Simulation summary

## single Bi atom on freestanding monolayer 1H-WS2 with one W and three adjacent S atoms removed from the upper face
HSE06+rVV10 on r²SCAN+rVV10 geometries results
remark: not checked against measurements
ΔE‡ for downward passage through the sheet, relative to the landing site on the upper face: 1.92 eV
energy barrier for penetration through the sheet from below, measured from the landing site: 1.81 eV

## one molecule of H2 on a pristine free-standing double layer of hexagonal SiO2, in its well within the opening
r²SCAN+rVV10 results
mean outward in-plane relaxation of the nearest atoms around the opening, away from the guest: 0.00 Å
largest sheet-atom displacement: 0.03 Å
total spin moment M_s: 0.00 μ_B

## F at the Σ5 (310)[001] symmetric tilt grain boundary in fcc Rh, substituting on the most compressed Rh site, one solute atom per 0.91 nm²
DFT-r2SCAN results
remark: this method missed its lab check
E_seg relative to a substitutional site in bulk Rh (negative if bound): 0.00 eV

## a-InGaZnO4 (low density, 4.75 g/cc), Zn atom (neighbours O at 1.97, 2.03, 2.06 and 2.16 Å; H at 1.71 Å; nearest metal In at 2.99 Å; 1.71 Å from the defect) at interstitial H (charge -1; as H on metal; nearest metals Zn at 1.7 Å, In at 1.8 Å, Zn at 2.9 Å, In at 3.2 Å and Ga at 3.3 Å)
LAK ΔSCF on r²SCAN geometries results
remark: not checked against measurements; a learned potential made the glass; usually not the lowest form at this charge; without the cell's charged background, about 0.2 eV higher per unit of positive charge
XPS chemical shift ΔE_b of the Zn 2p level relative to its mean in the defect-free film: -0.21 eV